First-principles data

bare Ru(0001) slab, reaction Hf(NMe2)4 → Hf(NMe2)3* + NMe2* (Hf(NMe2)4 = tetrakis(dimethylamido)hafnium) at a full inhibitor layer of ethanol (bound by EtOH → C2H5O* + ½ H2; 5.7 per nm²), less one molecule per cell,, surface cell area 1.57 nm² / r²SCAN+rVV10 (remark: not checked against measurements; a product has no bond to the surface, and might desorb; the inhibitors move aside, over an unknown barrier) / reaction energy to the adsorbed products, relative to the separated reactants -0.78 eV
Si dangling bond (backed by three Si) near the interface of HfO2/nitrided SiO2 on Si(001), 0.5 Å deep in Si, interface 4, bottom Si(001)/SiO2 interface / r2SCAN meta-GGA (remark: one site in one model; the same calculation in HSE06 failed its lab check) / E_t − E_v (0/-1), Si 0.68 eV